crystal & space group & functional & polycrystalline longitudinal sound velocity [km s⁻¹] & transverse acoustic velocity v_T in polycrystalline form [km s⁻¹] & Θ_D (elastic) [K] \\
\hline
Mn2CoB2 & Cmmm & PBEsol & 7.751 & 4.602 & 740.3 \\
MgY3O & Pm-3m & MACE-MPA-0 (machine-learned potential) & 5.356 & 3.056 & 356.9 \\
TiAg3Te4 & P-43m & MACE-MPA-0 (machine-learned potential) & 1.857 & 1.066 & 107.8 \\
MoNiGe & Imma & PBEsol & 6.227 & 3.308 & 469.8 \\
ordered Sr0.5Ca0.5RuSi0.25Ge0.75 & I4mm & PBEsol & 4.291 & 2.538 & 302.2 \\
LiVOsSn & F-43m & PET-MAD-S 1.6 (machine-learned potential) & 4.458 & 1.738 & 238.6 \\
CaMg3Rh4N4 & I4/mmm & PBEsol & 6.131 & 3.309 & 467.1 \\
ordered LiZnAs0.25P0.75 & Cm & PBEsol & 5.547 & 3.271 & 437.1 \\